At the PET-OMat-S (machine-learned potential) level, Co$_{2}$Ni$_{3}$Pd$_{3}$ (space group Pm) shows a lowest optical phonon frequency at Γ (imaginary shown as negative) of 113.9 cm-1.
At the HSE06 level, Si4CSn2Ge (space group P1) (remark: doubtful: it includes the strain energy of another functional's geometry) shows a formation enthalpy of 0.41 eV atom⁻¹.